{"formula": "AlH(CH3) adsorbed on Al/Ni-terminated NiAl(110) precovered with 2.4 dmap per nm²", "case": "1.64 nm² cell, dmap: 1-dimethylamino-2-propoxide", "xc": "rev-vdW-DF2", "remark": "the layer has a lower arrangement that the search missed", "minimum adsorbate–surface Al–Ni distance [Å]": 2.45, "shortest bond from adsorbate Al to surface Al [Å]": 2.81, "minimum adsorbate–surface H–Ni distance [Å]": 1.55, "aluminum–carbon bond length in the adsorbate [Å]": 1.98, "carbon–hydrogen bond length in the adsorbate [Å]": 1.10, "aluminum–hydrogen bond length in the adsorbate [Å]": 1.93}